DFT results

With DFT-PBEsol, we obtain for Ba3CS in P-1 (compare: mixture) a GGA-PBEsol bandgap Eg of 0.00 eV.
With DFT-PBEsol, we obtain for tetragonal Ni3Pt4 in I4/mmm (compare: mixture) a GGA-PBEsol bandgap Eg of 0.00 eV.
Calculations on orthorhombic HfMnB4 in Pbam (compare: mixture) with DFT-PBEsol yield a GGA-PBEsol bandgap Eg of 0.00 eV.
Calculations on monoclinic TaNbOs8 in C2 (compare: mixture) with DFT-PBEsol yield a GGA-PBEsol bandgap Eg of 0.00 eV.